DFT results

Formula  Symmetry  Theory  Average net Bader charge per K atom [e]  Average net Bader charge per Na atom [e]  Average net Bader charge per Zn atom [e]  Average net Bader charge per As atom [e]
K2Na2ZnAs2  R-3m  r2SCAN+rVV10  0.74  0.81  0.02  -1.56